DFT results

When Ni incorporated on the Ag sublattice in chalcopyrite AgGaTe2 (1 in 8) is calculated with DFT-LDA, the theoretical gap between filled and empty levels is 0.000 eV.
We ran DFT (PBEsol) on the neutral Ge self-interstitial in Ge11Si [P1, triclinic] (36-atom cell) and found that its theoretical gap between filled and empty levels is 0.000 eV.
When Cr incorporated on the Ge sublattice in CaGeO3 perovskite [Pnma, orthorhombic] (1 in 8) is calculated with r2SCAN meta-GGA, the theoretical gap between filled and empty levels is 0.626 eV.
We ran TM on Ga3Al3N5P [Pm, monoclinic] and found that its theoretical gap between filled and empty levels is 0.000 eV.
We ran DFT-LDA on HgZnSeTe [P3m1, trigonal] and found that its theoretical gap between filled and empty levels is 0.000 eV.
We ran HSE06 hybrid DFT on Cr incorporated on the Sn sublattice in rock-salt SnSe [Fm-3m, cubic] (1 in 16) (remark: doubtful: the moment doesn't fit the electron count, so bands are partly filled on this k-mesh) and found that its theoretical gap between filled and empty levels is 0.000 eV, its net spin moment of the cell is 4.5 μB and its largest spin moment on one atom is 4.138 μB.
We ran DFT (PBEsol) on Fe incorporated on the Ge sublattice (site 1 of 2) in YGe2NbO8 [I-4m2, tetragonal] (1 in 6) and found that its theoretical gap between filled and empty levels is 0.000 eV.
We ran HSE06 hybrid DFT on a neutral B-site vacancy in HZn2BO4 [P21, monoclinic] (32-atom cell) and found that its theoretical gap between filled and empty levels is 2.684 eV, its net spin moment of the cell is 1 μB and its largest spin moment on one atom is 0.731 μB.
We ran HSE06 hybrid DFT on Y incorporated on the Ba sublattice in Ba2LaRuO6 [R-3, rhombohedral] (1 in 6) (remark: not the ground state) and found that its theoretical gap between filled and empty levels is 0.076 eV, its net spin moment of the cell is 8 μB and its largest spin moment on one atom is 1.824 μB.
We ran HISS on Re incorporated on the Sn sublattice in alpha-PbO2-type SnO2 (1 in 8) and found that its theoretical gap between filled and empty levels is 2.577 eV and its net spin moment of the cell is 3 μB.
When Cd substituting for Li in LiCaSb [Pnma] (1 in 8) is calculated with HSE12s, the theoretical gap between filled and empty levels is 0.000 eV.
When Bi substituting for Te in Cd2HgSe2Te [Imm2] (1 in 5) is calculated with HSE06 hybrid DFT, the theoretical gap between filled and empty levels is 0.000 eV.
When C incorporated on the N sublattice (site 2 of 3) in In4N3P [Pm, monoclinic] (1 in 12) is calculated with DFT (PBEsol), the theoretical gap between filled and empty levels is 0.000 eV.
We ran DFT (PBEsol) on a neutral Si-site vacancy (site 1 of 5) in SnSi7Ge8 [Pmm2, orthorhombic] (32-atom cell) and found that its theoretical gap between filled and empty levels is 0.000 eV.
When the neutral Se self-interstitial in Pb4SSe3 [Pmm2, orthorhombic] (32-atom cell) is calculated with HISS+SOC, the theoretical gap between filled and empty levels is 0.186 eV.
When a neutral Sn-on-Ge antisite (next to 1 Si and 3 Sn) in Si2GeSn [P3m1] (36-atom cell) is calculated with HSE06 hybrid DFT, the theoretical gap between filled and empty levels is 0.195 eV.
We ran HSE06 hybrid DFT on a freestanding sheet of NbSn3S8 (remark: doubtful: the k-points may have missed a band edge, or a crossing of bands) and found that its theoretical gap between filled and empty levels is 0.066 eV.
When a sheet of SnMoSe4 is calculated with HSE06 hybrid DFT, the theoretical gap between filled and empty levels is 0.000 eV.
When a neutral As vacancy (site 2 of 4) in In6NPAs4 [C2] (36-atom cell) is calculated with r2SCAN meta-GGA, the theoretical gap between filled and empty levels is 0.000 eV.
When Te substituting for Cl (site 1 of 3) in WCl4 [C2/m] (1 in 24) is calculated with HSE06 hybrid DFT, the theoretical gap between filled and empty levels is 0.943 eV, the net spin moment of the cell is 1 μB and the largest spin moment on one atom is 0.326 μB.
When laitakarite (Bi4Se3) is calculated with rev-vdW-DF2+U, the theoretical gap between filled and empty levels is 0.000 eV.
When As incorporated on the P sublattice in ScPSe [P4/nmm, tetragonal] (25% As) is calculated with HSE06 hybrid DFT, the theoretical gap between filled and empty levels is 0.074 eV.
When a neutral Zr-site vacancy in Zr2TiGeO8 [C2/m, monoclinic] (36-atom cell) is calculated with TASK, the theoretical gap between filled and empty levels is 0.763 eV.
When Ag substituting for Ca in CaFeO2Cl [C2/m] (1 in 6) is calculated with HSE06 hybrid DFT (remark: not the ground state), the theoretical gap between filled and empty levels is 0.968 eV, the net spin moment of the cell is 29 μB and the largest spin moment on one atom is 4.178 μB.